Simulation summary

Hf8Mo4CN3 [P-3m1] / GGA-PBEsol / density of states within about 0.4 eV of the Fermi level 0.852 states/eV per atom